Calculated properties

Formula  Space group  Case  Theory  Result
titania (TiO2)  Fd-3m, no. 227  +3% biaxial strain in the (001) plane, other dimensions held  GFN1-xTB (tight binding)  energy relative to the unstrained cell 15.94 meV/atom; mean in-plane stress, positive in tension 3.767 GPa
WSe2  -  sheet, -0.5% biaxial strain in its plane  SevenNet-l3i5 (machine-learned potential)  energy relative to the unstrained cell 0.710 meV/atom; mean in-plane stress, positive in tension -0.718 N/m